## As2Au2CaSr [#51]
DFT (r2SCAN) results
G: 33 GPa
Young's modulus: 85 GPa

## GeNaO5Ru [#15]
DFT (r2SCAN) results
G: 51 GPa
Young's modulus: 132 GPa

## AuCa4LiSi2 [#140]
DFT (r2SCAN) results
G: 25 GPa
Young's modulus: 65 GPa

## MnSn2 [#140]
DFT (r2SCAN) results
G: 42 GPa
Young's modulus: 101 GPa

## CMn2Mo3 [#213]
DFT (r2SCAN) results
G: 99 GPa
Young's modulus: 258 GPa

## BaCoO2 [#5]
DFT (r2SCAN) results
G: 32 GPa
Young's modulus: 84 GPa

## O2Sr [#5]
DFT (r2SCAN) results
G: 28 GPa
Young's modulus: 73 GPa

## InSSb [#166]
r2SCAN+rVV10 results
G: 15 GPa
Young's modulus: 37 GPa